Computed values

At the r²SCAN ΔSCF on r²SCAN+rVV10 geometries level, a surface Hf atom (bonded to 3 O and 3 F, and to F of the adsorbate; 2.7 Å below the adsorbate-free surface's top heavy atom) beside intact adsorbed HF on a-HfO2 (6.7 F/nm²) (θ = 0.84 nm⁻²) (remark: its lab check passed, but had no case like this; one small patch, and a learned potential made the glass; the surface is metastable, as it has a lower form; its calibration, in a metal, may not carry over; at best metastable, as a reacted form is lower; a bond of the surface opens; less sure for a transition metal in a compound) shows a binding energy Eb of the hafnium 4f7/2 level with respect to the vacuum level of the surface without adsorbates (calibrated to one measured line) of 22.70 eV.